First-principles data

gaseous LaH(NEtMe)2, name: bis(ethylmethylamido)hydridolanthanum by G0W0@ωB97X-D3(BJ)//ωB97X-D3(BJ) (remark: not checked against measurements) -> binding energy of occupied level 13 counted down from the HOMO, degenerate levels counted once 15.3 eV, binding energy of occupied level 14 counted down from the HOMO, degenerate levels counted once 15.7 eV, binding energy of occupied level 15 counted down from the HOMO, degenerate levels counted once 18.8 eV, binding energy of occupied level 16 counted down from the HOMO, degenerate levels counted once 18.9 eV, binding energy of occupied level 17 counted down from the HOMO, degenerate levels counted once 21.2 eV, binding energy of occupied level 18 counted down from the HOMO, degenerate levels counted once 23.6 eV
gaseous CF3CO, name: trifluoroacetyl radical by G0W0@ωB97X-D3(BJ)//ωB97X-D3(BJ) (remark: not checked against measurements) -> binding energy of occupied level 13 counted down from the HOMO, degenerate levels counted once 22.2 eV, binding energy of occupied level 14 counted down from the HOMO, degenerate levels counted once 25.2 eV, binding energy of occupied level 15 counted down from the HOMO, degenerate levels counted once 35.1 eV, binding energy of occupied level 16 counted down from the HOMO, degenerate levels counted once 39.2 eV